First-principles data

With HSE06@PBE, we obtain for Pb2B2O5 [P-1] a theoretical band gap of 3.86 eV.
Calculations on Cr3Ru3P2 [Pm] (-1% biaxial strain in the (010) plane) with PBEsol yield a longest Cr bond length in the first coordination shell of 2.867 angstrom and a strain perpendicular to the (010) plane of 1.084 %.
With rev-vdW-DF2, we obtain for Cr2OSBr2 [Pmm2] a largest single-site spin moment (m_max) of 2.959 Bohr magnetons.
With PBE+D3(BJ), we obtain for NbMo3S8 [P-6m2] (+3% biaxial strain in the (0001) plane) an a of 3.280 angstrom, a lattice constant c of 23.78 angstrom, a crystal density of 4.775 g cm⁻³, a ⟨dNN⟩ of 2.437 angstrom, a smallest first-neighbour distance of niobium of 2.461 angstrom and a longest Nb bond length in the first coordination shell of 2.461 angstrom.
With PET-OMat-S (machine-learned potential), we obtain for Y3Sc4AlN8 [Pmmm] a min. optical phonon freq. at Γ (imag. as negative) of 67.82 1/cm.
Calculations on MgZnAl4O8 [F-43m] with PBE yield a CBM effective mass of 0.36 m_e.
Calculations on SrSnTi2Se6 [P4/mmm] (at 4.5 GPa) with PBE yield a volume strain εV of -6.031 %.
With PBEsol, we obtain for Zn3CSe [P3m1] a mean atomic volume of 14.7 Å^3/atom.